First-principles data

monoclinic hafnium oxide (P21/c), osmium substituting for hafnium (OsHf), charge +1, spin 3/2, about C1 symmetry, nucleus: Hf with 7 O at 2.04 to 2.21 Å, 3.19 Å from the atom with the most spin | PBEsol on HSE06 geometries (remark: hardly checked against measurements for such a metal; the isotropic part lacks core polarization) | Hf-177 isotropic HFCC: 12.0 MHz | dipolar ¹⁷⁷Hf hyperfine coupling constant T (A∥ = a_iso + 2T): 0.83 MHz